DFT results

| Crystal | Symmetry | Method | Result |
|---|---|---|---|
| CoSI | C2/m | r2SCAN+rVV10 | density of states effective mass of holes 5.0 m0; valence band effective density of states N_v at 300 K 2.8e+20 per cm³; energy separation between the two highest valence bands 0.15 eV |
| orthorhombic Sc₂Y₃Zn₃ | No. 71 | r2SCAN meta-GGA | imaginary part of the dielectric constant due to interband transitions at 0.5 eV 47; imaginary part of the dielectric constant due to interband transitions at 0.75 eV 26; imaginary part of the dielectric constant due to interband transitions at 1 eV 27; imaginary part of the dielectric constant due to interband transitions at 1.25 eV 21; imaginary part of the dielectric constant due to interband transitions at 1.5 eV 17; imaginary part of the dielectric constant due to interband transitions at 2 eV 16 |
| orthorhombic Cs₂F₅RbSr | No. 71 | r2SCAN meta-GGA | effective electron mass in the b direction 0.49 m0; effective mass of electrons along the crystallographic a axis 0.50 m0; electron effective mass along [001] 0.60 m0 |
| monoclinic Ag₂Si₄Y₃ | No. 12 | r2SCAN meta-GGA | ρ × λ (worst axis) 29.2 ×10⁻¹⁶ Ω m² |
| orthorhombic lithium thioantimonite (Li₃SbS₃) | No. 33 | r2SCAN meta-GGA | formation energy per atom -1.10 eV/atom |
| tetragonal AuIr₂Zr₂ | No. 127 | r2SCAN meta-GGA | total DOS at the Fermi energy calculated with SOC 0.52 per eV per atom |
| La2ONBr | C2/m | r2SCAN shifted to the HSE06 gap | direct absorption onset at α = 1 μm⁻¹ 3.36 eV; theoretical absorption onset relative to the band gap 0.29 eV; direct absorption onset at α = 10 μm⁻¹ 4.18 eV; absorption coefficient at 589 nm from direct transitions 0.00 per μm; limiting efficiency of a 0.5-micrometre-thick solar cell based on the direct absorption spectrum 1.4 % |
| monoclinic strontium molybdate (SrMoO₄) | No. 14 | r2SCAN meta-GGA | energy separation between the two highest valence bands 0.00 eV |
| orthorhombic O₂Rb₂Sn | No. 19 | HSE06 hybrid DFT | theoretical E_gap 3.02 eV |
| Rb3KBi2O5 | Cm | r2SCAN meta-GGA | Rb 4p electron count per atom (filled states) 6.0; occupied Rb 4p band centre relative to the VBM -9.87 eV; K 3p electron count per atom (filled states) 6.0; occupied K 3p band centre relative to the VBM -12.36 eV; Bi 6s electron count per atom (filled states) 1.4; occupied Bi 6s band centre relative to the VBM -8.17 eV |
| orthorhombic Cs₄P₂Se₆·4H₂O | No. 58 | r2SCAN+SOC | VB spin splitting 0.00 meV; VB spin-splitting coefficient α 0.00 eV Å; conduction band spin-splitting energy 0.00 meV; CB spin-splitting coefficient α 0.00 eV Å |
| trigonal C₂Zr₃ | No. 164 | r2SCAN meta-GGA | ħω_p 3.05 eV; rms band velocity at the Fermi level 3.96 ×10⁵ m/s; interconnect figure of merit ρλ 22.7 ×10⁻¹⁶ Ω m²; minimum plasma frequency 2.25 eV; largest principal value of ω_p 3.38 eV; best-axis ρλ 18.8 ×10⁻¹⁶ Ω m² |